Computed values

## CuMgP in P-62m
HSE results
calculated bandgap: 0.2 eV